DFT results

With DFT-LDA, we obtain for a free-standing 2D crystal of tungsten(IV) sulfide (+3% biaxial strain in its plane) a conduction band minimum below the vacuum level of 4.49 eV. Calculations on a free-standing 2D crystal of WMoTe4 (+2.4% biaxial strain in its plane) with DFT (PBE) yield a conduction band minimum below the vacuum level of 4.02 eV. With PBE0@PBE, we obtain for a free-standing 2D crystal of SnGeO2 (remark: doubtful) a conduction band minimum below the vacuum level of 2.61 eV. Calculations on a sheet of Sn2CO2 with r2SCAN meta-GGA yield a conduction band minimum below the vacuum level of 5.97 eV. Calculations on a free-standing 2D crystal of Ge2SeTe (+3% biaxial strain in its plane) with DFT-LDA yield a conduction band minimum below the vacuum level of 4.07 eV. With DFT (PBEsol), we obtain for a sheet of ZrSn2S6 (+0.5% biaxial strain in its plane) a conduction band minimum below the vacuum level of 5.81 eV. Calculations on a free-standing 2D crystal of ScSbSe2Te with TPSS (remark: doubtful) yield a conduction band minimum below the vacuum level of 4.10 eV. With HSEsol, we obtain for a sheet of HfS2 a conduction band minimum below the vacuum level of 4.99 eV. With TPSS, we obtain for a sheet of ScGe2SbS5 (+2% biaxial strain in its plane) (remark: doubtful) a conduction band minimum below the vacuum level of 5.74 eV. Calculations on a free-standing 2D crystal of nickelous chloride with DFT (PBEsol) yield a conduction band minimum below the vacuum level of 5.36 eV. With LAK, we obtain for a free-standing 2D crystal of Ge2S3Se (on the lattice of Sn2S3Se) (remark: doubtful) a conduction band minimum below the vacuum level of 5.84 eV. Calculations on a free-standing 2D crystal of SnGeSe2 (+2.4% biaxial strain in its plane) with rev-vdW-DF2 yield a conduction band minimum below the vacuum level of 4.10 eV. With HSE03, we obtain for a free-standing 2D crystal of WTeSe (+1.5% biaxial strain in its plane) a conduction band minimum below the vacuum level of 3.50 eV. With DFT (PBEsol), we obtain for a free-standing 2D crystal of InGaSe2 (+1.2% biaxial strain in its plane) (remark: doubtful) a conduction band minimum below the vacuum level of 4.58 eV. With HSE06@PBE, we obtain for a free-standing 2D crystal of Sb3InSe2Te4 (remark: doubtful) a conduction band minimum below the vacuum level of 4.28 eV. With DFT (PBE), we obtain for a free-standing 2D crystal of Ga4Te2SeS (+2% uniaxial strain along a shortest lattice vector, other dimensions held) (remark: doubtful) a conduction band minimum below the vacuum level of 4.14 eV. Calculations on a free-standing 2D crystal of MoSTe with DFT (PBE) (remark: doubtful) yield a conduction band minimum below the vacuum level of 4.85 eV. With HSE06@PBE, we obtain for a free-standing 2D crystal of cadmium dichloride a conduction band minimum below the vacuum level of 3.66 eV. With PBE0@PBE, we obtain for a free-standing 2D crystal of HfZrS4 a conduction band minimum below the vacuum level of 4.51 eV. With r2SCAN meta-GGA, we obtain for a free-standing 2D crystal of ZrSn3S8 a conduction band minimum below the vacuum level of 5.89 eV. Calculations on a sheet of As4Se3S3 with DFT (PBEsol) (remark: doubtful) yield a conduction band minimum below the vacuum level of 3.74 eV. Calculations on a sheet of NiH2O2 with r2SCAN meta-GGA yield a conduction band minimum below the vacuum level of 0.96 eV. With DFT (PBE), we obtain for a free-standing 2D crystal of MoSSe (+1.5% uniaxial strain in its plane, at right angles to a shortest lattice vector, other dimensions held) (remark: doubtful) a conduction band minimum below the vacuum level of 4.55 eV. With r2SCAN meta-GGA, we obtain for a free-standing 2D crystal of BiSbTe3 a conduction band minimum below the vacuum level of 4.20 eV. With HSE06 hybrid DFT, we obtain for a free-standing 2D crystal of germanium(II) selenide (+0.75% biaxial strain in its plane) a conduction band minimum below the vacuum level of 3.32 eV. Calculations on a sheet of BiSbSeTe2 (+1% biaxial strain in its plane) with SCAN yield a conduction band minimum below the vacuum level of 4.70 eV. Calculations on a free-standing 2D crystal of germanium disulphide (+0.8% biaxial strain in its plane) with DFT (PBEsol) yield a conduction band minimum below the vacuum level of 4.27 eV. With DFT (PBEsol), we obtain for a free-standing 2D crystal of Mo2Te3S (+4.8% biaxial strain in its plane) (remark: doubtful) a conduction band minimum below the vacuum level of 4.18 eV. Calculations on a free-standing 2D crystal of La2OSe2 with r2SCAN meta-GGA yield a conduction band minimum below the vacuum level of 4.26 eV. With DFT-LDA, we obtain for a free-standing 2D crystal of nickelous bromide a conduction band minimum below the vacuum level of 5.30 eV. Calculations on a free-standing 2D crystal of SnHfS4 (on the lattice of SnPtS4) with DFT (PBE) yield a conduction band minimum below the vacuum level of 6.10 eV. Calculations on a free-standing 2D crystal of PtPdSe2S2 (+1% uniaxial strain along a shortest lattice vector) with PW91 (remark: doubtful) yield a conduction band minimum below the vacuum level of 4.56 eV.